PET-OMat-S (machine-learned potential) run on Ru2CoAl (P4/mmm) finished: lowest zone-center optical phonon frequency (negative if imaginary) = 76.49 1/cm